Q: What does transition-state theory on r²SCAN+rVV10 give for the reaction [C6H6N]H* + Ru(EtCp)2 → [C6H6N]Ru(EtCp)* + EtCpH (Ru(EtCp)2 = bis(ethylcyclopentadienyl)ruthenium) at a full inhibitor layer of aniline (bound by aniline → aniline*; 3.3 per nm²), less one molecule per cell, on a-HfO2 (F coverage: 6.7 nm⁻²) (surface cell area 1.19 nm², p = 10 Pa) (remark: not checked against measurements; an unconfirmed saddle; one patch of a glass that a learned potential made; other bonds change too; the slab has a lower form; with estimated vibrations)?
A: The log₁₀ of the net reaction rate per surface site (s⁻¹) at 150 °C, side reactions ignored is -25.7, the log₁₀ of the net reaction rate per surface site (s⁻¹) at 250 °C, side reactions ignored is -21.0 and the log₁₀ of the net reaction rate per surface site (s⁻¹) at 350 °C, side reactions ignored is -17.8.

Q: What does transition-state theory on rev-vdW-DF2//r²SCAN+rVV10 give for the reaction InMe3 → C3H8In* + H* (by C-H scission, on the surface's metal atoms; InMe3 = trimethylindium) at a full inhibitor layer of butanethiol (bound by BuSH → C4H9S* + ½ H2; 5.6 per nm²), less one molecule per cell, on clean TiN(100) surface (surface cell area 1.78 nm², p = 10 Pa) (remark: not checked against measurements; from a constrained structure, not a true saddle; its electronic state is in doubt; the final products' energy is unknown; the reference layer relaxed to a lower form; with estimated vibrations)?
A: The log₁₀ of the net reaction rate per surface site (s⁻¹) at 150 °C, side reactions ignored is -29.1, the log₁₀ of the net reaction rate per surface site (s⁻¹) at 250 °C, side reactions ignored is -23.9 and the log₁₀ of the net reaction rate per surface site (s⁻¹) at 350 °C, side reactions ignored is -20.3.